DFT-PBEsol gives the (010) surface of BaSb$_2$ (barium antimonide) (C2/m, No. 12) (thickness t = 5.1 Å) a density of states within about 0.2 eV of the Fermi level of 0.657 states/eV per atom.

DFT-PBE gives the δ′-dititanium nitride (110) surface (thickness t = 5.8 Å) a density of states within about 0.2 eV of the Fermi level of 0.996 states/eV per atom.

DFT-PBE predicts that a (110) film of NbC (about 13 Å thick, with Ti for the outermost Nb) has a density of states within about 0.2 eV of the Fermi level of 0.394 states/eV per atom.

DFT-PBE gives NbWO4 (Cmmm) a density of states within about 0.2 eV of the Fermi level of 0.497 states/eV per atom, a shear modulus (Hill average) of 121.5 GPa and a Young's modulus (Hill average) of 315.1 GPa.